DFT results

Crystal, Symmetry, System, Method, Volume [Å³/atom]
Sr₂AlNbO₆, #225, -, hybrid DFT (HSE06), 11.7
Ta₂W₂Cu, #139, -, DFT (r2SCAN), 15.9
Ru₃As₇P₅, #1, uniaxially strained by +1% along [010], DFT-PBEsol, 17.4
RaMg₂SeS₂, #71, -, DFT (r2SCAN), 25.0